DFT results

hexagonal Hf₅GaSn₃ [P6₃/mcm] by r2SCAN → absorption of a small sphere in water (400 to 700 nm) 13 μm²/μm³, absorption of a small sphere in water (700 to 1350 nm) 5.6 μm²/μm³
monoclinic Rh₂Pd₄Pt₅ [C2/m] by r2SCAN → plasma frequency 4.80 eV, rms Fermi velocity 3.41 ×10⁵ m/s, resistivity times mean free path 8.89 ×10⁻¹⁶ Ω m², lowest plasma frequency 4.41 eV, highest plasma frequency 4.99 eV, resistivity times mean free path along best axis 8.28 ×10⁻¹⁶ Ω m²
monoclinic Rb₂SrCaCl₆ [P2₁/c] by r2SCAN+rVV10 → volume 31.0 Å³ per atom
monoclinic Cs₆Au₂OBr₂ [C2/m] by r2SCAN+rVV10 → electrons per atom (filled shells, Cs 5p) 6.0, band centre from the valence band top (filled shells, Cs 5p) -8.66 eV, electrons per atom (filled shells, Au 5d) 10, band centre from the valence band top (filled shells, Au 5d) -2.40 eV, electrons per atom (filled shells, O 2p) 5.4, band centre from the valence band top (filled shells, O 2p) -0.06 eV
Ca8BiSb5 [I-4] by r2SCAN+rVV10 → field gradient Vzz (Bi) 13.8 ×10²¹ V/m², field gradient's asymmetry (Bi) 0.00, quadrupole coupling size (Bi) 141 MHz, highest NQR line (Bi) 23.5 MHz
Zn2VWO6 [P21/c] by r2SCAN+U → energy of formation -2.00 eV per atom
rhombohedral TaBS [R3̄m] by r2SCAN+rVV10 → energy of formation -1.04 eV per atom
orthorhombic LaPt₅Ge₂ [Immm] by r2SCAN → states at the Fermi level per eV per atom of its element (La 5d) 0.39, states at the Fermi level per eV per atom of its element (La 4f) 0.073, states at the Fermi level per eV per atom of its element (Pt 5d) 0.39, states at the Fermi level per eV per atom of its element (Ge 4s) 0.031, states at the Fermi level per eV per atom of its element (Ge 4p) 0.31
tetragonal V₃MoCr₂ [P4/mmm] by r2SCAN → shear modulus 67.3 GPa, Young's modulus 176 GPa, Poisson ratio 0.31, density 7.35 g/cm³, hydrostatic bulk modulus 153 GPa, universal anisotropy index 1.0
ScHfNiRu [F-43m] by r2SCAN → permittivity at 633 nm (ε1) 1.8, permittivity at 633 nm (ε2) 13
monoclinic La₄Bi₂SbAs [P2/m] by r2SCAN+rVV10 → wavelength (dip in reflectance) 600 nm, reflectance (dip in reflectance) 33 %
hexagonal In₁₂Sn₂Bi₇ [P6̄] by r2SCAN+rVV10 → electrons per atom (filled shells, In 5s) 1.4, band centre from the Fermi level (filled shells, In 5s) -4.73 eV, electrons per atom (filled shells, In 5p) 1.7, band centre from the Fermi level (filled shells, In 5p) -3.43 eV, electrons per atom (filled shells, Sn 5s) 1.7, band centre from the Fermi level (filled shells, Sn 5s) -6.44 eV
orthorhombic LaAuInGa₂ [Imm2] by r2SCAN → mean Bader charge (La) 1.54 e, mean Bader charge (Au) -1.31 e, mean Bader charge (In) 0.13 e, mean Bader charge (Ga) -0.18 e
tetragonal V₄CoRh₄ [I4/mmm] by r2SCAN → colour CIELAB (L*) 85, colour CIELAB (a*) 1, colour CIELAB (b*) -3, colour CIELAB (C*) 3
orthorhombic VFeB [Cmcm] by r2SCAN → site moments (V) -0.40 μB, site moments (Fe) 2.56 μB
monoclinic CeYb(PO₄)₂ [C2] by r2SCAN+U → spin polarisation at Fermi level 100 %
SrPd6Sn4 [P-6m2] by r2SCAN → resistivity times mean free path along worst axis 26.0 ×10⁻¹⁶ Ω m²
tetragonal Ti₂AlSb₃ [P4̄m2] by r2SCAN → permittivity at 633 nm (ε1) 13, permittivity at 633 nm (ε2) 23
monoclinic La₆CO₅ [C2/m] by r2SCAN → colour CIELAB (L*) 62, colour CIELAB (a*) -3, colour CIELAB (b*) 29, colour CIELAB (C*) 29
AmSI [R-3m] by r2SCAN+rVV10 → energy above hull 8 meV/atom, cohesive energy 4.12 eV/atom, density 6.86 g/cm³, formation energy with spin-orbit coupling -1.760 eV/atom
monoclinic YPSe₄ [P2₁/c] by r2SCAN+rVV10 → energy of formation -0.99 eV per atom
monoclinic PbSeCl [C2/m] by HSE06 → calculated least direct gap 1.76 eV, calculated band gap with spin-orbit coupling 1.43 eV, calculated least direct gap with spin-orbit coupling 1.47 eV
tetragonal Sc₂AgSi₂ [P4/mbm] by r2SCAN → plasma frequency 3.67 eV, rms Fermi velocity 4.17 ×10⁵ m/s, resistivity times mean free path 16.6 ×10⁻¹⁶ Ω m², lowest plasma frequency 3.54 eV, highest plasma frequency 3.73 eV, resistivity times mean free path along best axis 15.3 ×10⁻¹⁶ Ω m²
monoclinic Ca₈AgSn₂ [C2/m] by r2SCAN → energy of formation -0.43 eV per atom
tetragonal Hf₃GeO₈ [I4̄2m] by r2SCAN → elastic constant (C11) 402 GPa, elastic constant (C12) 217 GPa, elastic constant (C13) 123 GPa, elastic constant (C33) 356 GPa, elastic constant (C44) 17.1 GPa, elastic constant (C66) 98.2 GPa
tetragonal SrMgAuGe₂ [I4̄m2] by r2SCAN → resistivity times mean free path along worst axis 21.7 ×10⁻¹⁶ Ω m²
C2H7CuNO6P2 [P21/c] by r2SCAN+rVV10 → net moment 0.00 μB per atom
triclinic C₂₈H₃₄ [P1̄] by HSE06 → calculated band gap 3.86 eV
monoclinic Ca₄Pt₄Ge₃ [C2/c] by r2SCAN → resistivity times mean free path along worst axis 67.9 ×10⁻¹⁶ Ω m²
rhombohedral Sc(HCO₂)₃ [R3̄c] by r2SCAN + SOC → valence spin splitting 0.00 meV, valence spin splitting coefficient α 0.00 eV Å, conduction spin splitting 0.00 meV, conduction spin splitting coefficient α 0.00 eV Å
orthorhombic Sn₃SbSe₂ [Pnma] by r2SCAN+rVV10 → band centre from the Fermi level (filled shells, Sb 5p) -3.25 eV, electrons per atom (filled shells, Se 4p) 4.5, band centre from the Fermi level (filled shells, Se 4p) -3.38 eV
rhombohedral Ba₃In₄O₉ [R32] by HSE06 → calculated band gap 3.08 eV